Simulation summary

1. hydroxylated α-cristobalite SiO₂(101) (single silanols, 4.9 OH/nm²), band of the antisymmetric N-C stretch of CH3 bonded to N (3 modes per cell) at the reacting site after the step Mg-O-H* + Hf(NMe2)4 → Mg-O-Hf(NMe2)3* + HNMe2 (earlier: MgCp2 binds at O-H and loses Cp as CpH, then H2O replaces the grafted group's Cp with OH, releasing CpH), computational cell 1.6 nm² in area: DFT (PBEsol) (remark: such values missed their lab check in r2SCAN+rVV10; the product may have lower forms) ω_harm (intensity-weighted mean) 1166 cm⁻¹